{"compound": "intermetallic Fe2Co2Pd", "system": "slab cut parallel to the (101) plane, thickness: approx. 11 Å, indexing: ordered cell", "method": "DFT (r2SCAN)", "density of states within about 0.2 eV of the Fermi level [states/eV per atom]": 0.589, "spin polarisation near the Fermi level [%]": -57.13, "largest spin moment on one atom [μB]": 3.162}
{"compound": "monoclinic Hf2NiP (hafnium nickel phosphide)", "space_group": "P21/m, No. 11", "system": "(010)-oriented surface, film 3.6 angstroms in thickness", "method": "DFT-PBEsol", "density of states within about 0.2 eV of the Fermi level [states/eV per atom]": 1.088}
{"compound": "CoPtSi", "space_group": "F-43m", "system": "(110) surface, 5.8 Å film", "method": "DFT (r2SCAN)", "density of states within about 0.2 eV of the Fermi level [states/eV per atom]": 0.442, "spin polarisation near the Fermi level [%]": -25.47, "largest spin moment on one atom [μB]": 1.385}
{"compound": "orthorhombic intermetallic TaNbNi", "space_group": "Fmmm, No. 69", "method": "DFT-PBEsol", "density of states within about 0.2 eV of the Fermi level [states/eV per atom]": 1.091, "shear modulus (Hill average) [GPa]": 76.37, "Young's modulus (Hill average) [GPa]": 205.4, "Poisson's ratio (Hill average)": 0.345, "longitudinal speed of sound in a polycrystal [km/s]": 5.170, "transverse speed of sound in a polycrystal [km/s]": 2.514}
{"compound": "CaCu2Al2", "space_group": "I4/mmm", "system": "(100) surface, 4.1 Å film", "method": "DFT (r2SCAN)", "remark": "doubtful", "density of states within about 0.2 eV of the Fermi level [states/eV per atom]": 0.585}
{"compound": "CaIn2Ir4Ge4", "space_group": "I-42m", "system": "(100) surface, 10.3 Å film", "method": "DFT (r2SCAN)", "density of states within about 0.2 eV of the Fermi level [states/eV per atom]": 0.424}
{"compound": "tetragonal Cu8Se (copper selenide)", "space_group": "I4/mmm, No. 139", "system": "(100)-oriented surface, film 7.8 angstroms in thickness", "method": "optPBE-vdW", "remark": "doubtful", "density of states within about 0.2 eV of the Fermi level [states/eV per atom]": 0.309}
{"compound": "monoclinic intermetallic PdNiSn", "space_group": "P21/m, No. 11", "system": "(100)-oriented surface, film 7.7 angstroms in thickness", "method": "SG4", "density of states within about 0.2 eV of the Fermi level [states/eV per atom]": 0.646}
{"compound": "tetragonal intermetallic Fe3CoPt4", "space_group": "P4/mmm, No. 123", "system": "(110)-oriented surface, film 7.6 angstroms in thickness", "method": "hybrid DFT (HSE06)", "remark": "doubtful: the cells may be in different spin or electronic states, so their differences needn't come from the stated change", "density of states within about 0.2 eV of the Fermi level [states/eV per atom]": 0.331, "spin polarisation near the Fermi level [%]": -45.64, "largest spin moment on one atom [μB]": 3.655}
{"compound": "orthorhombic intermetallic HfZrCoNi", "space_group": "Amm2, No. 38", "method": "hybrid DFT (HSE06)", "density of states within about 0.2 eV of the Fermi level [states/eV per atom]": 0.659, "mean Fermi velocity [10⁵ m/s]": 3.433}
{"compound": "monoclinic Sc2MnFeCGe2", "space_group": "Cm, No. 8", "system": "(010)-oriented surface, film 7.3 angstroms in thickness", "method": "DFT (LDA)", "density of states within about 0.2 eV of the Fermi level [states/eV per atom]": 0.865, "spin polarisation near the Fermi level [%]": -10.45, "largest spin moment on one atom [μB]": 2.165}
{"compound": "Ti3C2N", "space_group": "Immm", "system": "(010) surface, 10.6 Å film", "method": "DFT (r2SCAN)", "density of states within about 0.2 eV of the Fermi level [states/eV per atom]": 0.196}
{"compound": "monoclinic HfTiMo2N4 (hafnium titanium molybdenum nitride)", "space_group": "C2/m, No. 12", "method": "DFT (r2SCAN)", "density of states within about 0.2 eV of the Fermi level [states/eV per atom]": 0.411}
{"compound": "Mg3Si2", "system": "(100) film, about 8 Å thick, with Zn for the outermost Mg", "method": "PBEsol+D3(BJ)", "density of states within about 0.2 eV of the Fermi level [states/eV per atom]": 0.326}
{"compound": "La4YSe5", "space_group": "I4/mmm", "system": "(110) surface, 8.9 Å film", "method": "DFT (LDA)", "density of states within about 0.2 eV of the Fermi level [states/eV per atom]": 0.479}
{"compound": "hexagonal intermetallic UPtSn", "space_group": "P-62m, No. 189", "system": "(10-10)-oriented surface, film 12.6 angstroms in thickness", "method": "PBEsol+D3(BJ)-ATM", "density of states within about 0.2 eV of the Fermi level [states/eV per atom]": 2.255, "spin polarisation near the Fermi level [%]": 69.15}
{"compound": "monoclinic intermetallic Sr3PdCu", "space_group": "P21/m, No. 11", "system": "(010)-oriented surface, film 8.3 angstroms in thickness", "method": "r2SCAN+rVV10", "density of states within about 0.2 eV of the Fermi level [states/eV per atom]": 0.581}
{"compound": "tetragonal intermetallic W2IrRh", "space_group": "I4/mmm, No. 139", "system": "(100)-oriented surface, film 5.8 angstroms in thickness", "method": "rMS-RPBEl", "density of states within about 0.2 eV of the Fermi level [states/eV per atom]": 0.942}
{"compound": "intermetallic Hf3RhCu2", "system": "slab cut parallel to the (110) plane, thickness ≈ 9 Å, indexed as {110} in the underlying cubic cell, Ag substituted for the outermost Cu", "method": "rev-vdW-DF2", "density of states within about 0.2 eV of the Fermi level [states/eV per atom]": 0.972}
{"compound": "YCoAl2", "system": "(001) film, about 14 Å thick, with Ga for the outermost Al", "method": "DFT (r2SCAN)", "density of states within about 0.2 eV of the Fermi level [states/eV per atom]": 0.611}
{"compound": "orthorhombic intermetallic Hf3RhCo2", "space_group": "Cmmm, No. 65", "system": "(100)-oriented surface, film 6.7 angstroms in thickness", "method": "DFT-PBEsol", "density of states within about 0.2 eV of the Fermi level [states/eV per atom]": 0.648}
{"compound": "MoFe2Pt3", "space_group": "P4/mmm", "method": "WC", "density of states within about 0.2 eV of the Fermi level [states/eV per atom]": 0.646, "spin polarisation near the Fermi level [%]": -21.85, "largest spin moment on one atom [μB]": 3.046}
{"compound": "tetragonal intermetallic TiNb2Ga4", "space_group": "I4/mmm, No. 139", "method": "hybrid DFT (HSE06)", "density of states within about 0.2 eV of the Fermi level [states/eV per atom]": 0.203}
{"compound": "D019 WIr3", "space_group": "P63/mmc, No. 194", "system": "(10-10)-oriented surface, film 14.3 angstroms in thickness", "method": "DFT (LDA)", "remark": "doubtful", "density of states within about 0.2 eV of the Fermi level [states/eV per atom]": 0.731}
{"compound": "MoAl", "space_group": "Fd-3m", "system": "(001) surface, 6.2 Å film", "method": "TM", "density of states within about 0.2 eV of the Fermi level [states/eV per atom]": 0.615}
{"compound": "Au2In", "space_group": "Cmc21", "method": "hybrid DFT (HSE06)", "density of states within about 0.2 eV of the Fermi level [states/eV per atom]": 0.241}
{"compound": "tetragonal intermetallic V8W", "space_group": "I4/mmm, No. 139", "system": "(101)-oriented surface, film 8.5 angstroms in thickness", "method": "HSEsol", "density of states within about 0.2 eV of the Fermi level [states/eV per atom]": 0.926}
{"compound": "tetragonal intermetallic Mo2CoNi", "space_group": "I4/mmm, No. 139", "system": "(100)-oriented surface, film 7.4 angstroms in thickness", "method": "SCAN+rVV10", "density of states within about 0.2 eV of the Fermi level [states/eV per atom]": 0.794, "spin polarisation near the Fermi level [%]": 11.61, "largest spin moment on one atom [μB]": 1.619}
{"compound": "hexagonal ordered PdIn0.5Ga0.5", "space_group": "P63/mmc, No. 194", "method": "hybrid DFT (HSE06)", "density of states within about 0.2 eV of the Fermi level [states/eV per atom]": 0.228}
{"compound": "tetragonal intermetallic Y3Ni2Zn", "space_group": "P4/mmm, No. 123", "system": "(101)-oriented surface, film 9.7 angstroms in thickness", "method": "HISS", "density of states within about 0.2 eV of the Fermi level [states/eV per atom]": 0.432}
{"compound": "Au3Sn4", "space_group": "C2/m", "method": "hybrid DFT (HSE06)", "density of states within about 0.2 eV of the Fermi level [states/eV per atom]": 0.331}
{"compound": "tetragonal intermetallic Sc4ZrAg5", "space_group": "P4/mmm, No. 123", "system": "(110)-oriented surface, film 7.1 angstroms in thickness", "method": "DFT-PBEsol", "density of states within about 0.2 eV of the Fermi level [states/eV per atom]": 1.245}